CsCl-type ThBi by r²SCAN+rVV10 → thorium 6d density of states at the Fermi energy per eV per thorium atom 0.72, thorium 5f density of states at the Fermi energy per eV per thorium atom 0.19, bismuth 6s density of states at the Fermi energy per eV per bismuth atom 0.002, bismuth 6p density of states at the Fermi energy per eV per bismuth atom 0.13
hexagonal Hf$_2$CrAl$_3$ in No. 194 by r²SCAN → shear modulus 97.9 GPa, modulus of elasticity 232 GPa, Poisson ratio 0.19, crystal density 7.90 g cm⁻³, bulk modulus 123 GPa, elastic anisotropy (universal index) 0.02
NiFe2O4 in P4122 by r²SCAN+U → local magnetic moment on Ni 1.65 μ_B; vs expt.: NiFe2O4 (inverse spinel, Fd-3m): ordered moment = 2.22 μB (for Ni, octahedral B site, neutron diffraction)
KCaCrCl6 in P-31c by r²SCAN+U+rVV10 → average on-site plus induced spin moment μ$_s$ per Cr 3 μ_B
orthorhombic CaMg$_5$In$_6$ in No. 71 by r²SCAN → interband imaginary permittivity ε″ at 0.5 eV 100, interband imaginary permittivity ε″ at 0.75 eV 46, interband imaginary permittivity ε″ at 1 eV 35, interband imaginary permittivity ε″ at 1.25 eV 28, interband imaginary permittivity ε″ at 1.5 eV 25, interband imaginary permittivity ε″ at 2 eV 18
trigonal YSc$_2$P$_3$ in No. 164 by r²SCAN → interband imaginary permittivity ε″ at 0.5 eV 1.7, interband imaginary permittivity ε″ at 0.75 eV 0.32, interband imaginary permittivity ε″ at 1 eV 4.9, interband imaginary permittivity ε″ at 1.25 eV 15, interband imaginary permittivity ε″ at 1.5 eV 15, interband imaginary permittivity ε″ at 2 eV 12
YAlSn in Cmcm by r²SCAN (remark: metallic, and in good metals electrons carry most of the heat) → K/G 1.78, v$_l$ 4.78 km/s, v$_t$ 2.71 km/s, mean acoustic wave velocity 3.01 km/s, Debye temperature 313 K, κ$_{min}$ 0.69 W/m-K
hexagonal MoRhP$_2$ in No. 194 by r²SCAN → R at λ = 450 nm 52 %, R at λ = 550 nm 53 %, R at λ = 633 nm 49 %, R at λ = 650 nm 48 %
AgPuF5 in C2/c by r²SCAN+U → heat of formation -3.0 eV per atom
monoclinic Ag$_5$Al in No. 8 by r²SCAN → bare intraband plasma frequency ħω_p 6.79 eV, minimum unscreened ħω_p over polarizations 6.55 eV, plasmonic FOM (−Re ε/Im ε) at 633 nm 2.0, solar absorptivity of the opaque material 19 %, T$_{lum}$ (film thickness 10 nm) 34 %, width of the hyperbolic region 0.00 eV
orthorhombic RaTe$_2$O$_6$ in No. 63 by r²SCAN → conduction-band effective mass along a 0.67 mₑ, effective mass of electrons along the crystallographic c axis 1.5 mₑ, m$_e$*[010] 1.8 mₑ
CaF2 in Fm-3m by GW (G0W0 from r²SCAN) → calculated bandgap energy 11.6 eV; vs expt.: band gap = 12.0 eV (298 K)